With WC, we obtain for Sn5Se5S (100) in No. 12 (12.2 Å film) a workfunction of 5.1 eV.